Within r²SCAN, CsMnCr(CN)6 (F-43m) is found to have a shortest C–N bond length of 1.16 Å, a shortest Cr–C bond length of 2.04 Å, a shortest Mn–N bond length of 2.20 Å and a shortest Cs–N bond length of 3.85 Å.
LaPd₃Al₅ (Cmcm) was studied in r²SCAN, where its shortest Pd–Al bond length equals 2.45 Å and its shortest La–Pd bond length equals 3.40 Å.
V₄FeNi₁₅ (P4/mmm) was studied in r²SCAN, where its mean atoms-in-molecules (AIM) basin volume for V equals 9.1 Å³, its mean atoms-in-molecules (AIM) basin volume for Fe equals 10.2 Å³ and its mean atoms-in-molecules (AIM) basin volume for Ni equals 11.5 Å³.
Within r²SCAN, CaGaAl (P4/nmm) is found to have an optical reflectivity R at 450 nm of 63 %, an optical reflectivity R at 550 nm of 59 %, an optical reflectivity R at 633 nm of 57 % and an optical reflectivity R at 650 nm of 57 %.
Within r²SCAN, Ti₃Pd₄Sn₂ (P3̄m1) is found to have a μ_0M_s of 0.18 T and a degree of spin polarisation at the Fermi energy of 29 %.
Within HSE06, AgPdCl₂F₄ (P1̄) is found to have a largest sphere-integrated Ag moment magnitude of 0.49 μB and a largest sphere-integrated Cl moment magnitude of 0.14 μB.
Ca2HfNbAs4 (P2/m) was studied in r²SCAN, where its mean atoms-in-molecules (AIM) basin volume for Ca equals 13.5 Å³, its mean atoms-in-molecules (AIM) basin volume for Hf equals 14.2 Å³, its mean atoms-in-molecules (AIM) basin volume for Nb equals 15.3 Å³ and its mean atoms-in-molecules (AIM) basin volume for As equals 29.8 Å³.
Mn₄TiS₈ (R3̄m) was studied in HSE06, where its calculated energy gap for one spin direction equals 1.66 eV.
NiPtO₄ (Cmmm) was studied in r²SCAN+U, where its ρλ along the worst axis equals 940 ×10⁻¹⁶ Ω m².
Within r²SCAN+rVV10, Tl₂AgGeCl₅ (Cmc2₁) is found to have a mean atoms-in-molecules (AIM) basin volume for Tl of 30.0 Å³, a mean atoms-in-molecules (AIM) basin volume for Ag of 22.0 Å³, a mean atoms-in-molecules (AIM) basin volume for Ge of 17.0 Å³ and a mean atoms-in-molecules (AIM) basin volume for Cl of 28.8 Å³.
LiPbPuBr₆ (P3̄1c) was studied in r²SCAN+rVV10, where its site-resolved magnetic moment (Pu) equals 4.80 μB.
MgCdZn₂Se₄ (I4̄2m) was studied in HSE06, where its calculated smallest direct band-gap energy E_g,dir equals 2.44 eV, its calculated band gap in the presence of spin-orbit coupling equals 2.30 eV and its calculated direct band gap with SOC equals 2.30 eV.